First-principles data

When Hf2CoIn in P4/mmm, #123 (spins alternating (100) planes) is calculated with HSE, the theoretical band gap Eg is 0.00 eV.